Simulation summary

Compound & Symmetry & System & Method & Remark & Result \\
\hline
TiSiC2 & R3m & on the lattice of GeSiC2 & PET-OMAD-S (machine-learned potential) & without LO-TO splitting & highest-frequency Γ mode without LO–TO splitting 1053 cm^-1 \\
ZrSi₂O₆ & #21 & at 3 GPa & B3LYP & - & computed energy band gap 7.0 eV \\
TaNbO4 & P-421m & - & PET-OMat-S (machine-learned potential) & - & lowest ω_opt(Γ) (< 0 if imaginary) 109.6 cm^-1 \\
WFe2Al & I4/mmm & - & PBE & - & density of states within about 0.4 eV of the Fermi energy 0.555 states/eV per atom; maximum spin magnetic moment on a single atom 1.066 μB; polycrystalline shear modulus in the Voigt-Reuss-Hill approximation 115.6 GPa; E_Hill 295.0 GPa; ω_max(Γ) of the simulation cell 357.1 cm^-1; VRH Poisson's ratio 0.276 \\
ordered Sn₀.₁₂₅Si₀.₃₇₅Ge₀.₅ & #8 & +1.6% biaxial strain in the (001) plane & PBE & - & cell volume per atom 24 Å3/atom \\
ordered GeSe₀.₂Te₀.₈ & #160 & - & PET-OMAD-S (machine-learned potential) & - & heat of formation 0.1 eV per atom \\
RuCo4Si10 & C2/m & at 4 GPa & PBE & - & computed energy band gap 0.0 eV \\
PtSi4 & P4/nbm & -4.5% uniaxial strain along [100] & WC & doubtful: the k-mesh, or the interpolation on it, may be too coarse & density of states within about 0.2 eV of the Fermi energy 0.302 states/eV per atom \\